Ca3IrIn3Sn2 [P-62m], (10-10) surface, ending in Ca over Sn by DFT (r2SCAN) => work function 3.42 eV
MnAlSi [I4mm, #107], (110) surface plane, top layer MnAlSi, then MnAlSi by DFT (r2SCAN) => work function 4.30 eV
Ba2BiSb2 [Immm, #71], (101) surface plane, top layer Bi, then Ba by r2SCAN+rVV10 => work function 3.20 eV
cubic double perovskite Sr2CrReO6, (111) surface plane, top layer Cr, then SrO3 by DFT (r2SCAN) => work function 2.65 eV
SrNiRuO6 [C2, #5], (11-1) surface plane, top layer 1.5 O (out of 2 O), then Ru by r2SCAN+U => work function 5.52 eV
ZnCrN2 [Pna21], (010) surface, ending in ZnCrN2 over ZnCrN2 and N by DFT (r2SCAN) => work function 4.24 eV
E-phase TiNiSi, (100) surface plane, top layer Ti, then Ti by DFT (r2SCAN) => work function 3.55 eV
Ti4O5 [I4/m, #87], (110) surface plane, top layer TiO, then TiO by DFT (r2SCAN) => work function 2.78 eV
Cd2Sn2SbAs3 [C2], (001) surface, ending in Cd over As by r2SCAN+rVV10 => work function 4.91 eV
AlTa3N4 [Pm-3m, #221], (100) surface plane, top layer Ta2N2, then AlTaN2 by DFT (r2SCAN) => work function 2.63 eV
Sc3MgRh2 [P4/mmm, #123], (001) surface plane, top layer Sc, then Rh by DFT (r2SCAN) => work function 3.50 eV
ScCo3B2 [P6/mmm, #191], (11-20) surface plane, top layer ScCoB2, then 2 Co by DFT (r2SCAN) => work function 3.58 eV
CaPdPtGe2 [P4/nmm, #129], (001) surface plane, top layer Ge, then 2 Pd by DFT (r2SCAN) => work function 4.55 eV
Na14LiBa14N6 [Fm-3m, #225], (110) surface plane, top layer 2 Ba, then a half layer of Na and 2 Ba by DFT (r2SCAN) => work function 2.33 eV
Ca11Bi10 [I4/mmm, #139], (001) surface plane, top layer Ca4Bi8, then 4 Ca by r2SCAN+rVV10 => work function 4.21 eV
Ti3CrC2As2 [P3m1, #156], (10-10) surface plane, top layer As (out of Ti2As), then TiCr (out of TiCrAs) and 2 C by DFT (r2SCAN) => work function 4.71 eV
YbPd [Pm-3m], (100) surface, ending in half a plane of Pd over Yb by DFT (r2SCAN) => work function 3.84 eV
BaNb5O8 [P4/m, #83], (001) surface plane, top layer BaNbO4, then Nb4O4 by DFT (r2SCAN) => work function 2.99 eV
CaAu2Si2 [I4/mmm, #139], (001) surface plane, top layer Ca, then Si by DFT (r2SCAN) => work function 2.60 eV
TaFeB [P-62m, #189], (10-10) surface plane, top layer Fe, then B by DFT (r2SCAN) => work function 4.38 eV
V4GaAlN2 [P-6m2], (10-11) surface, ending in Ga over V and N by DFT (r2SCAN) => work function 4.01 eV
ZrMnSi [Pnma, #62], (101) surface plane, top layer ZrSi, then Zr by DFT (r2SCAN) => work function 3.57 eV
Cu2Cr3GeS8 [R-3m, #166], (0001) surface plane, top layer a half layer of Ge, then Cu by DFT (r2SCAN) => work function 5.44 eV
MgRu2O6 [P42/mnm], (101) surface, ending in O over RuO by DFT (r2SCAN) => work function 6.41 eV
TlMo6O17 [P-3m1], (10-11) surface, ending in O over O (out of 4 O), Mo, 3 O (out of 4 O), Mo, 2 O and Mo by DFT (r2SCAN) => work function 5.72 eV
Zr5Ga [Cmmm, #65], (110) surface plane, top layer a half layer of Zr, then Ga by DFT (r2SCAN) => work function 3.60 eV
ScFe4Al [F-43m, #216], (100) surface plane, top layer Sc, then 2 Fe by DFT (r2SCAN) => work function 3.25 eV
Y3Ni4Al2 [C2/m, #12], (010) surface plane, top layer Y3Ni4Al2, then Y3Ni4Al2 by DFT (r2SCAN) => work function 3.78 eV
WMo5Al2 [P-4m2, #115], (001) surface plane, top layer Mo, then Mo2Al by DFT (r2SCAN) => work function 4.12 eV
Cr3Si-type Nb3Rh, (111) surface plane, top layer Rh, then 3 Nb by DFT (r2SCAN) => work function 3.80 eV
AgInSiSe4 [I-4, #82], (110) surface plane, top layer a half layer of Se, then In by r2SCAN+rVV10 => work function 4.86 eV
ZnWN2 [P63mc, #186], (10-11) surface plane, top layer W, then N by DFT (r2SCAN) => work function 4.63 eV